At the HSE06 level, Li2 Nb6 O30 Ti7 (space group P3) (remark: doubtful) shows a harmonic average of the effective mass of holes over crystal directions of 2.913 mₑ.